First-principles data

With r²SCAN, we obtain for Mo0.47W0.2N0.33 glass (remark: a learned potential made the glass) a mass density ρm of 11.1 g/cm3. With r2SCAN+rVV10, we obtain for Al0.65Hf0.19Ti0.16O1.675 glass (remark: a learned potential made the glass) a mass density ρm of 4.81 g/cm3. With a learned potential, we obtain for amorphous Si90Sr10 oxynitride with 17% N a dens. of 2.636 g/cm3, a number density of atoms of 71.046 atoms/nm³ and an average cation coordination number of 4.286. With r2SCAN+rVV10, we obtain for Ge0.15Sb0.54Se0.31 glass (remark: a learned potential made the glass) a mass density ρm of 5.59 g/cm3. Calculations on Sb0.59Te0.3S0.11 glass with r2SCAN+rVV10 (remark: a learned potential made the glass) yield a dens. of 5.776 g/cm3, a tensile modulus of 25.565 GPa, an average coordination number of 2.766, an average bond length of 2.840 angstrom and a formation energy of 0.016 eV per atom. With r2SCAN+rVV10, we obtain for amorphous Nb55Ti24Hf21 oxide (remark: a learned potential made the glass) a dens. of 5.392 g/cm3, a tensile modulus of 97.560 GPa, an average cation coordination number of 5.890, an average bond length of 1.999 angstrom and a formation energy of -3.119 eV per atom. With r2SCAN+rVV10, we obtain for amorphous Ge73Ga18Ta9 oxide (remark: a learned potential made the glass) a mass density ρm of 4.22 g/cm3. Calculations on amorphous Zr90Ge5Te5 oxide with r2SCAN+rVV10 (remark: a learned potential made the glass) yield a mass density ρm of 5.43 g/cm3.